formula, space group, system, functional, remark, isotropic component of the ⁹¹Zr hyperfine tensor [MHz]
ordered Hf0.5Zr0.5O2, "Pc, #7", "hydrogen interstitial defect adjacent to yttrium on the hafnium site, polar orthorhombic phase, Hf and Zr in alternate (001) planes, charge +1, spin 1/2, about C1 symmetry, nucleus: Zr with 7 O at 2.06 to 2.24 Å, 2.16 Å from the atom with the most spin", DD-PBE0 on HSE06 geometries, the isotropic part is numerically unsure by about 3 MHz; the isotropic part lacks core polarization, 11.2
monoclinic zirconia, -, "niobium on the zirconium site, charge -1, spin 1, about C1 symmetry, nucleus: Zr with 7 O at 2.07 to 2.26 Å, 3.43 Å from the atom with the most spin", PBEsol on HSE06 geometries, hardly checked against measurements for such a metal; the isotropic part is numerically unsure by about 3 MHz; the isotropic part lacks core polarization, -4.18